DFT results

Formula & Space group & Theory & Debye temperature derived from elastic moduli [K] \\
\hline
Co4P4Te3Se & Pc, #7 & DFT-HSE06 & 500.7 \\
Ca2ScO3 & Immm & DFT-PBEsol & 707.1 \\
ZrNbNiP & P21/m, #11 & DFT-PBEsol & 497.2 \\
AgPt3Au4Al8 & P1 & PET-OMat-S (machine-learned potential) & 246.6 \\
GeSnSiC3 & P1, #1 & PET-OMat-S (machine-learned potential) & 602.3 \\
CaMgY2 & P4/mmm, #123 & DFT-PBEsol & 267.9 \\
NiPtSi4 & P4/mmm & MACE-MPA-0 (machine-learned potential) & 269.2 \\
TiCrMnAl & F-43m & DFT-PBEsol & 536.0 \\
Zn2TiSnO6 & R3, #146 & PET-MAD-S 1.6 (machine-learned potential) & 567.6 \\
SrCaMg4O6 & C2/m & DFT-r2SCAN & 647.2 \\
Ba4CuAu2Zn & Cm, #8 & PET-OMAD-S (machine-learned potential) & 131.5 \\
Hf3Ti2C2N3 & Imm2, #44 & DFT-PBEsol & 627.4 \\
TiNbSi4 & C2/m & DFT-PBEsol & 610.8 \\
HfSnZnN & Cmcm, #63 & DFT-r2SCAN & 189.3 \\
Ba2PdSe & R-3m & DFT-PBEsol & 182.2 \\
L12 VPd3 & - & DFT-PBEsol & 408.2 \\